Within r2SCAN, CoO(OH) [R3m] is found to have an incompressibility of 151 GPa. Within r²SCAN+rVV10, K2Tl2Al3F13 [P2_1/m, No. 11] is found to have an incompressibility of 34 GPa. Within r2SCAN, Mn3NiSi4 [R3, No. 146] (without spin polarization) is found to have an incompressibility of 229 GPa. NiGeTeO6 [R3] was studied in r2SCAN, where its incompressibility equals 164 GPa. Within r2SCAN, Ba2ScReO6 [Fm-3m, No. 225] is found to have an incompressibility of 166 GPa. Within r2SCAN, GdNiIrSi2 [I-4m2, No. 119] is found to have an incompressibility of 157 GPa. Cd3(AsO4)2 [C2/m, No. 12] was studied in r2SCAN, where its incompressibility equals 76 GPa. Within r2SCAN, LiCr2Be3 [P6_3/mmc, No. 194] is found to have an incompressibility of 85 GPa.